{"compound": "BaSi7P10", "space_group": "P1", "system": "interstitial H, in the growth that favours it most", "method": "r2SCAN with HSE06 band edges", "remark": "further charges may be stable", "defect formation energy with EF halfway between the VBM and CBM [eV]": 0.61}
{"compound": "4H-carborundum", "system": "(C_i–Sc_Si) defect complex", "method": "HSE06", "remark": "Sc_Si–C_i(+3) can rearrange into a lower defect; Sc_Si–C_i(+3) may not be converged; shallow levels aren't counted", "highest stable charge state [e]": 3}